PdCuZn$_2$ intermetallic in P4/mmm / DFT (PBEsol) / C$_{13}$: 145.2 GPa / C$_{33}$: 164.1 GPa / C$_{44}$: 90.22 GPa / direction-averaged Drude plasma frequency: 7.941 eV / ω$_p$ (basal plane): 7.825 eV / Drude plasma energy ħω_p along the c axis: 8.166 eV
LiIrTe2 in R-3m / DFT (PBEsol) / C$_{13}$: 26.54 GPa / C$_{33}$: 40.71 GPa / C$_{44}$: 13.16 GPa / ν$_H$: 0.293 / v$_L$ (polycrystal): 3.018 km/s / v$_t$ (polycrystal): 1.631 km/s
IrPt intermetallic in R$\bar{3}$m / DFT (r2SCAN) / C$_{13}$: 211.9 GPa / C$_{33}$: 567.2 GPa / C$_{44}$: 149.8 GPa / ν$_H$: 0.316 / v$_L$ (polycrystal): 4.827 km/s / v$_t$ (polycrystal): 2.502 km/s
PdAuAgCu intermetallic in P4mm / hybrid DFT (HSE06) / C$_{13}$: 123.6 GPa / C$_{33}$: 141.6 GPa / C$_{44}$: 65.03 GPa / ν$_H$: 0.373 / v$_L$ (polycrystal): 3.739 km/s / v$_t$ (polycrystal): 1.681 km/s
ScAgSi (scandium silver silicide) in P$\bar{6}$m2 / DFT (PBEsol) / C$_{13}$: 70.36 GPa / C$_{33}$: 135.2 GPa / C$_{44}$: 67.58 GPa / direction-averaged Drude plasma frequency: 4.569 eV / ω$_p$ (basal plane): 3.947 eV / Drude plasma energy ħω_p along the c axis: 5.608 eV
TiAgAl$_2$ intermetallic in P4mm / DFT (r2SCAN) / C$_{13}$: 101.8 GPa / C$_{33}$: 111.8 GPa / C$_{44}$: 82.70 GPa / ν$_H$: 0.342 / v$_L$ (polycrystal): 5.477 km/s / v$_t$ (polycrystal): 2.682 km/s
CsKRb$_2$Mg$_4$Bi$_4$ in I4mm / hybrid DFT (HSE06) / C$_{13}$: 10.22 GPa / C$_{33}$: 23.01 GPa / C$_{44}$: 8.50 GPa / ν$_H$: 0.230 / v$_L$ (polycrystal): 2.650 km/s / v$_t$ (polycrystal): 1.570 km/s
Be5CdTe6 in P31m / DFT (PBEsol) / C$_{13}$: 25.58 GPa / C$_{33}$: 122.7 GPa / C$_{44}$: 27.45 GPa / ν$_H$: 0.254 / v$_L$ (polycrystal): 4.317 km/s / v$_t$ (polycrystal): 2.481 km/s
Hf$_2$Ir intermetallic in I4/mmm / DFT (PBEsol) / C$_{13}$: 148.0 GPa / C$_{33}$: 204.3 GPa / C$_{44}$: 101.8 GPa / direction-averaged Drude plasma frequency: 4.091 eV / ω$_p$ (basal plane): 3.880 eV / Drude plasma energy ħω_p along the c axis: 4.485 eV
Cs$_2$SnCl$_5$I in I4mm / DFT (PBEsol) / C$_{13}$: 7.89 GPa / C$_{33}$: 14.47 GPa / C$_{44}$: 7.27 GPa / ν$_H$: 0.266 / v$_L$ (polycrystal): 2.205 km/s / v$_t$ (polycrystal): 1.246 km/s
PtAuAg$_2$ intermetallic in P$\bar{6}$m2 / DFT (PBEsol) / C$_{13}$: 120.2 GPa / C$_{33}$: 256.1 GPa / C$_{44}$: 32.47 GPa / direction-averaged Drude plasma frequency: 7.220 eV / ω$_p$ (basal plane): 7.713 eV / ρ$_{0λ}$ averaged over transport directions: 9.336 10⁻¹⁶ Ω m²
AuAlS$_2$ (gold aluminum sulfide) in R$\bar{3}$m / DFT (r2SCAN) / C$_{13}$: 51.79 GPa / C$_{33}$: 352.1 GPa / C$_{44}$: 13.93 GPa / ν$_H$: 0.332 / v$_L$ (polycrystal): 4.641 km/s / v$_t$ (polycrystal): 2.329 km/s
Ti$_2$ZnPb intermetallic in P4/mmm / HSEsol / C$_{13}$: 83.86 GPa / C$_{33}$: 188.5 GPa / C$_{44}$: 98.68 GPa / ν$_H$: 0.246 / v$_L$ (polycrystal): 4.920 km/s / v$_t$ (polycrystal): 2.856 km/s
Ba3Ga2O6 in I4/mmm / DFT (PBEsol) / C$_{13}$: 60.58 GPa / C$_{33}$: 182.4 GPa / C$_{44}$: 45.11 GPa / ν$_H$: 0.304 / v$_L$ (polycrystal): 5.163 km/s / v$_t$ (polycrystal): 2.739 km/s
In3Ga2Al2Sb7 in I-4m2 / HISS / C$_{13}$: 39.79 GPa / C$_{33}$: 85.36 GPa / C$_{44}$: 40.30 GPa / ν$_H$: 0.256 / empirical Vickers hardness estimate: 4.829 GPa / v$_L$ (polycrystal): 4.281 km/s
Fe$_2$CoPt$_2$Ni intermetallic in P4mm / DFT (PBEsol) / C$_{13}$: 174.4 GPa / C$_{33}$: 313.9 GPa / C$_{44}$: 135.4 GPa / maximum site-projected spin moment: 2.853 μB / ν$_H$: 0.294 / v$_L$ (polycrystal): 5.245 km/s